Simulation summary

[r2SCAN] CrNi5 (P-62m), (10-10) surface, 7.4 Å film (remark: doubtful): work function = 4.2 eV
[r2SCAN+rVV10] TaMnFeSn(110) surface (F-43m, #216), 6.4 Å thick: work function = 4.7 eV
[r2SCAN] Li2OsCl6 (R-3), sheet, 2 layers: work function = 6.3 eV
[HSE06] LaPdAuAg(11-20) surface (R3m, #160), 9.2 Å thick: work function = 3.8 eV
[r2SCAN] U2Ni2In(100) surface (P4/mbm, #127), 7.4 Å thick (remark: doubtful: the cell isn't fully relaxed): work function = 3.0 eV
[AM05] Co2Ni3Al2(100) surface (C2/m, #12), 11.2 Å thick: work function = 4.1 eV
[r2SCAN] HfTiNbSn(110) surface (P4mm, #99), 4.9 Å thick: work function = 4.6 eV
[HSE06] TaMoTe4, I substitutional on Te (site 2 of 4) in a sheet, on 1 of 24 sublattice sites (remark: doubtful): work function = 5.1 eV
[rev-vdW-DF2] ZrPdAg (I4mm), (110) surface, 4.9 Å film: work function = 4.4 eV
[vdW-DF] Y2IrNi (P21/m), (010) surface, 4.1 Å film: work function = 2.6 eV
[HSE06] AgAl3(010) surface (Pmmn, #59), 8.0 Å thick: work function = 4.4 eV
[LDA] MgAgCu2(100) surface (I4/mmm, #139), 5.8 Å thick (remark: doubtful: the k-mesh, or the interpolation on it, may be too coarse): work function = 4.1 eV
[PBEsol] CaSc4Pd5 (P4/mmm), (110) surface, 7.0 Å film: work function = 3.5 eV
[r2SCAN+SOC] ScCuIn(10-10) surface (P-62m, #189), 19.0 Å thick: work function = 3.8 eV
[LDA] CaRh2B2(010) surface (Fddd, #70), 6.9 Å thick: work function = 4.4 eV
[HSE06] ScAuAg, (110)-oriented film, ca. 7 Å thick, outermost silver exchanged for cadmium: work function = 4.3 eV